Simulation summary

ZrSiSe(001) on a SrO(100) substrate
functional: r2SCAN+rVV10 with HSE06 band edges
remark: this method failed a lab check: a barrier's change between two metals on one substrate
barrier height ΦBn: 3.91 eV
barrier height ΦBp: 0.868 eV

Fm-3m K2Te(111) on R-3c Al2O3(0001)
functional: r2SCAN+rVV10
interfacial work of separation: 0.789 J/m2
minimum interfacial distance: 2.59 Å
interface dipole Δ: -1.47 eV

YB2(10-11)/As2SO6(001) stack
functional: r2SCAN+rVV10
remark: this method failed a lab check: work of separation
interfacial work of separation: 1.52 J/m2

t-ZrO2(100) grown on Mg2Si(110)
functional: r2SCAN+rVV10 with HSE06 band edges
valence band step from Mg2Si to ZrO2: -4.61 eV
conduction band step from Mg2Si to ZrO2: 0.542 eV

AlInP2(001) [zincblende (100)] grown on PrOBr(001)
functional: r2SCAN+rVV10 with HSE06 band edges
remark: 4f levels left out
valence band step from PrOBr to AlInP2: 2.45 eV
conduction band step from PrOBr to AlInP2: -0.738 eV

La2Zr2O7(110) grown on HgCdTe2(112) [zincblende (110)]
functional: r2SCAN+rVV10 with HSE06 band edges
valence band step from HgCdTe2 to La2Zr2O7: -1.89 eV
conduction band step from HgCdTe2 to La2Zr2O7: 3.22 eV

F-43m CuCl(110) on F-43m BP(110)
functional: r2SCAN+rVV10
interfacial work of separation: 1.06 J/m2
minimum interfacial distance: 1.88 Å
interface dipole Δ: -0.0511 eV

Cd(0001) bonded to SrHfO3(001)
functional: r2SCAN+rVV10
remark: this method failed a lab check: a work of adhesion's change between two substrates
interfacial work of separation: 0.660 J/m2
adhesion energy Wad (capped at twice the metal's surface energy): 0.660 J/m2
angle of contact: 64.2 deg

Hf5Ga2C3 [No. 166]
functional: DFT (r2SCAN)
magnetic moment: 0.0 μ_B/atom

ErNiSb(110) grown on SrTiO3(110)
functional: r2SCAN+rVV10 with HSE06 band edges
remark: 4f levels left out
valence band step from SrTiO3 to ErNiSb: 3.16 eV
conduction band step from SrTiO3 to ErNiSb: 0.224 eV

Ba3Lu4O9 [R32]
functional: DFT (r2SCAN)
rigidity modulus: 58 GPa
elastic modulus: 150 GPa

MgI2(0001) grown on RbHoSe2(0001)
functional: r2SCAN+rVV10 with HSE06 band edges
remark: 4f levels left out
valence band step from RbHoSe2 to MgI2: -4.04 eV
conduction band step from RbHoSe2 to MgI2: -2.46 eV